Simulation summary

- TaCo2NiSi5 (space group P3m1), (11-20) surface, 7.6 Å film: TASK DOS near E_F (about ±0.2 eV) 0.409 states/eV per atom
- HgCs₂F₆ (space group Fm3̄m), neutral cesium interstitial (Csᵢ), 36 atoms/cell: PBEsol greatest distance moved by any host atom 0.686 Å
- CdPb₄Te₂Se₃ (space group Cm): r2SCAN hole eff. mass (directional harmonic avg.) 0.210 m₀
- InNi₃ (space group P6₃/mmc), silicon substitutional on indium (Si_In), site fraction 1/6: HSE06 (remark: doubtful) total spin magnetic moment of the cell 9.581 Bohr magnetons
- ScWN3 (space group P21/m): MACE-MPA-0 (machine-learned potential) lowest optical-branch frequency at the BZ center (negative for an imaginary mode) 67.04 cm⁻¹
- Ni₅Pt₃ (space group C2/m), gallium substitutional on platinum (Ga_Pt) (site 2 of 2), site fraction 1/9: HSE03 (remark: doubtful: the cells may be in different spin or electronic states, so their differences needn't come from the stated change) DOS near E_F (about ±0.4 eV) 0.339 states/eV per atom, spin polarization near the Fermi level -22.29 %, total spin magnetic moment of the cell 15.47 Bohr magnetons, largest on-site spin moment 1.160 Bohr magnetons
- BiTlNaCs (space group R3m): HSE06 electron band mass 0.27 m₀
- Sn₂YMg (space group P4/mmm), neutral antisite tin on the yttrium sublattice (Sn_Y), 32 atoms/cell: HISS DOS near E_F (about ±0.4 eV) 0.387 states/eV per atom
- Mo₇W (space group R3̄m), niobium substitutional on molybdenum (Nb_Mo) (site 1 of 3), site fraction 1/28: r2SCAN lattice parameter a 8.929 Å, cell length c 10.94 Å, average of the 8 shortest interatomic distances from the doping site 2.752 Å, lattice volume change on a per-atom basis 0.370 %
- Zr₂Mg₃ (space group R3̄m): r²SCAN+SOC (remark: doubtful: it includes the strain energy of another functional's geometry) E_form 0.0 eV atom⁻¹
- Sn₂Ag₈Mg (space group C2/m), (110)-oriented surface, 7.9 Å thick: PBEsol DOS near E_F (about ±0.2 eV) 0.446 states/eV per atom
- Zr₃HfS₆ (space group C2/m), tellurium substitutional on sulfur (Te_S) (site 2 of 2), site fraction 1/18: GFN1-xTB (tight binding) (remark: doubtful: the cells may differ in a second way, such as a distortion that only some of them made, so their differences needn't come from the stated change) DOS near E_F (about ±0.4 eV) 1.912 states/eV per atom
- Rh₂PdSe₄ (space group I4₁/amd), neutral palladium-site vacancy (V_Pd), 28-atom host supercell, chemical potentials taken from the elemental phases: r2SCAN E_form 0.9 eV
- Bi₂Pd₄Ba (space group P4₂/mnm): r2SCAN lattice parameter a 8.654 Å, cell length c 4.190 Å
- Fe₂CsSb₂ (space group I4/mmm): PBEsol (remark: doubtful: the cells may differ in a second way, such as a distortion that only some of them made, so their differences needn't come from the stated change) DOS near E_F (about ±0.4 eV) 0.598 states/eV per atom, spin polarization near the Fermi level 17.02 %, largest on-site spin moment 1.980 Bohr magnetons
- TiNiAl5 (space group R3m), Cd substituting for Al (site 5 of 5), 1 in 20: HSE06 ΔE_sub 0.9 eV